DFT results

- reaction Ru(EtCp)(dmpd)* + O* → Ru(CH3C(CH2)CHC(CH2)CH2)(EtCp)* + OH* on Ru(10-15), dmpd: 2,4-dimethylpentadienyl: harmonic transition-state theory on RPBE//rev-vdW-DF2 (remark: an adsorbate's ring lies on the surface, and has nearly left its metal; the barrier may be far too high, as the path may not begin at the reactant's lowest pose) log10 of the reverse reaction rate per site in s⁻¹ at unit coverages and 300 °C -13.6
- N loss from adsorbed N2O to give NO* and N* on Mo(110) after preadsorption of 2.3 C5H5 per nm², surface cell area 1.75 nm²: harmonic transition-state theory on r2SCAN+rVV10//rev-vdW-DF2 (remark: the same calculation in rev-vdW-DF2 missed its lab check on clean surfaces' barriers) log10 of the reverse reaction rate per site in s⁻¹ at unit coverages and 300 °C -10.4, log10 of the reactive sticking coefficient at 300 °C, neglecting site blocking by the layer 0.0